First-principles data

1. titanium vanadium manganese carbide (Ti3VMn2C) [Fd-3m]: GGA-PBEsol volume per atom 12.4 A^3/atom
2. hafnium titanium boride (Hf5Ti2B2) [P21/m]: r²SCAN E_f -0.36 eV per atom